r2SCAN shifted to the HSE06 gap run on LiTeF5 in Cc finished: n_∞ = 1.52, ε_∞ = 2.30, refractive index at 589 nm = 1.53, birefringence in the long-wavelength limit = 0.087, optical anisotropy Δn (589 nm) = 0.093, Abbe value = 48
r2SCAN+U shifted to the HSE06 gap run on FeCuLi2O4 in P2/m finished: n_∞ = 2.38, ε_∞ = 5.65, refractive index at 589 nm = 2.75, birefringence in the long-wavelength limit = 0.225, optical anisotropy Δn (589 nm) = 0.376, absorption threshold for vertical transitions at α = 1 μm⁻¹ = 2.13 eV
r2SCAN+rVV10 shifted to the HSE06 gap run on TiAg2Tl2Se4 in C222 finished: n_∞ = 2.85, ε_∞ = 8.13, refractive index at 589 nm = 3.38, birefringence in the long-wavelength limit = 0.090, optical anisotropy Δn (589 nm) = 0.275, absorption threshold for vertical transitions at α = 1 μm⁻¹ = 2.29 eV
r2SCAN+U shifted to the HSE06 gap run on VAlIn2O6 in R3 finished: n_∞ = 2.01, ε_∞ = 4.03, refractive index at 589 nm = 2.05, birefringence in the long-wavelength limit = 0.070, optical anisotropy Δn (589 nm) = 0.079, absorption threshold for vertical transitions at α = 1 μm⁻¹ = 2.97 eV
r2SCAN+U shifted to the HSE06 gap run on K9Fe2O7 in P213 finished: n_∞ = 1.73, ε_∞ = 2.98, refractive index at 589 nm = 1.77, Abbe value = 24, absorption threshold for vertical transitions at α = 1 μm⁻¹ = 3.57 eV, calculated offset of the absorption onset above the band gap = 0.49 eV
r2SCAN+U shifted to the HSE06 gap run on Tl2AgFeF6 in R-3 finished: n_∞ = 1.81, ε_∞ = 3.26, refractive index at 589 nm = 1.85, birefringence in the long-wavelength limit = 0.012, optical anisotropy Δn (589 nm) = 0.013, Abbe value = 27
r2SCAN+U shifted to the HSE06 gap run on MgMn2P2O8 in P-1 finished: n_∞ = 1.65, ε_∞ = 2.72, refractive index at 589 nm = 1.66, birefringence in the long-wavelength limit = 0.013, optical anisotropy Δn (589 nm) = 0.014, Abbe value = 65
r2SCAN+rVV10 shifted to the HSE06 gap run on MnAt2 in P-3m1 finished: n_∞ = 2.35, ε_∞ = 5.53, refractive index at 589 nm = 2.48, birefringence in the long-wavelength limit = 0.071, optical anisotropy Δn (589 nm) = 0.094, Abbe value = 13
r2SCAN shifted to the HSE06 gap run on AgTe2F9 in P-1 finished: n_∞ = 1.64, ε_∞ = 2.69, refractive index at 589 nm = 1.66, birefringence in the long-wavelength limit = 0.059, optical anisotropy Δn (589 nm) = 0.065, Abbe value = 44
r2SCAN shifted to the HSE06 gap run on SrErF5 in C2/c finished: n_∞ = 1.52, ε_∞ = 2.31, refractive index at 589 nm = 1.53, birefringence in the long-wavelength limit = 0.020, optical anisotropy Δn (589 nm) = 0.020, Abbe value = 110
r2SCAN shifted to the HSE06 gap run on barium fluorogermanate in Fm-3m finished: n_∞ = 1.34, ε_∞ = 1.79, refractive index at 589 nm = 1.34, Abbe value = 98, absorption threshold for vertical transitions at α = 1 μm⁻¹ = 9.39 eV, calculated offset of the absorption onset above the band gap = 0.73 eV
r2SCAN shifted to the HSE06 gap run on CsCaRhF6 in Imma finished: n_∞ = 1.55, ε_∞ = 2.40, refractive index at 589 nm = 1.57, birefringence in the long-wavelength limit = 0.073, optical anisotropy Δn (589 nm) = 0.104, Abbe value = 29
r2SCAN+U shifted to the HSE06 gap run on Li2FeV(P2O7)2 in P1 finished: n_∞ = 1.68, ε_∞ = 2.83, refractive index at 589 nm = 1.72, birefringence in the long-wavelength limit = 0.038, optical anisotropy Δn (589 nm) = 0.044, absorption threshold for vertical transitions at α = 1 μm⁻¹ = 2.75 eV
r2SCAN shifted to the HSE06 gap run on Al2SeO6 in Pnnm finished: n_∞ = 1.82, ε_∞ = 3.31, refractive index at 589 nm = 1.84, birefringence in the long-wavelength limit = 0.093, optical anisotropy Δn (589 nm) = 0.097, Abbe value = 56
r2SCAN shifted to the HSE06 gap run on V2Ni3S8 in Pbam finished: n_∞ = 4.01, ε_∞ = 16.0, refractive index at 589 nm = 3.88, birefringence in the long-wavelength limit = 0.299, optical anisotropy Δn (589 nm) = 1.358, absorption threshold for vertical transitions at α = 1 μm⁻¹ = 0.98 eV
r2SCAN+rVV10 shifted to the HSE06 gap run on In2AgLiSe4 in I-4 finished: n_∞ = 2.50, ε_∞ = 6.24, refractive index at 589 nm = 2.81, birefringence in the long-wavelength limit = 0.012, optical anisotropy Δn (589 nm) = 0.025, absorption threshold for vertical transitions at α = 1 μm⁻¹ = 1.85 eV
r2SCAN+rVV10 shifted to the HSE06 gap run on BeNa2GeTe4 in I-4 finished: n_∞ = 2.63, ε_∞ = 6.94, refractive index at 589 nm = 3.07, birefringence in the long-wavelength limit = 0.127, optical anisotropy Δn (589 nm) = 0.111, absorption threshold for vertical transitions at α = 1 μm⁻¹ = 2.31 eV
r2SCAN shifted to the HSE06 gap run on BaSrZnF6 in P-31c finished: n_∞ = 1.44, ε_∞ = 2.07, refractive index at 589 nm = 1.44, birefringence in the long-wavelength limit = 0.012, optical anisotropy Δn (589 nm) = 0.012, Abbe value = 94
r2SCAN+U shifted to the HSE06 gap run on CrTl2F6 in P-3m1 finished: n_∞ = 1.83, ε_∞ = 3.35, refractive index at 589 nm = 1.88, birefringence in the long-wavelength limit = 0.026, optical anisotropy Δn (589 nm) = 0.032, absorption threshold for vertical transitions at α = 1 μm⁻¹ = 2.52 eV
r2SCAN shifted to the HSE06 gap run on NiMgYbH4 in P213 finished: n_∞ = 2.68, ε_∞ = 7.19, refractive index at 589 nm = 3.13, absorption threshold for vertical transitions at α = 1 μm⁻¹ = 2.49 eV, calculated offset of the absorption onset above the band gap = 0.19 eV, absorption threshold for vertical transitions at α = 10 μm⁻¹ = 2.53 eV
r2SCAN+rVV10 shifted to the HSE06 gap run on CeK2Sb2S6 in C2/m finished: n_∞ = 2.66, ε_∞ = 7.05, refractive index at 589 nm = 3.19, birefringence in the long-wavelength limit = 0.487, optical anisotropy Δn (589 nm) = 1.049, absorption threshold for vertical transitions at α = 1 μm⁻¹ = 1.87 eV
r2SCAN+rVV10 shifted to the HSE06 gap run on RuRb2Br4Cl2 in C2/m finished: n_∞ = 2.07, ε_∞ = 4.28, refractive index at 589 nm = 2.26, birefringence in the long-wavelength limit = 0.048, optical anisotropy Δn (589 nm) = 0.214, absorption threshold for vertical transitions at α = 1 μm⁻¹ = 2.28 eV
r2SCAN shifted to the HSE06 gap run on PuLaN2I in P21/m finished: n_∞ = 2.51, ε_∞ = 6.28, refractive index at 589 nm = 3.02, birefringence in the long-wavelength limit = 0.330, optical anisotropy Δn (589 nm) = 0.888, absorption threshold for vertical transitions at α = 1 μm⁻¹ = 1.97 eV
r2SCAN+rVV10 shifted to the HSE06 gap run on CuAgTl2S2 in Ibam finished: n_∞ = 3.42, ε_∞ = 11.7, refractive index at 589 nm = 3.83, birefringence in the long-wavelength limit = 0.326, optical anisotropy Δn (589 nm) = 0.357, absorption threshold for vertical transitions at α = 1 μm⁻¹ = 1.28 eV